{"formula": "SnSi2O6", "sg": "C2", "case": "-2.4% (100) biaxial strain", "xc": "revPBE+D3(BJ)", "electron effective mass [electron masses]": 0.57}
{"formula": "yttrium orthoscandate (YScO3)", "sg": "P2/m", "case": "-0.5% (001) biaxial strain", "xc": "DFT-LDA", "hole mass (harmonic mean over directions) [m_e]": 0.871}
{"formula": "Mn2PdZn", "sg": "P4/mmm", "xc": "PET-OMat-S (machine-learned potential)", "volume [Å³ per atom]": 14.7}
{"formula": "tantalum trialuminide (TaAl3)", "sg": "I4/mmm", "case": "at the lattice parameters of NiAl3", "xc": "WC", "density of states within about 0.2 eV of the Fermi level [states/eV per atom]": 0.146}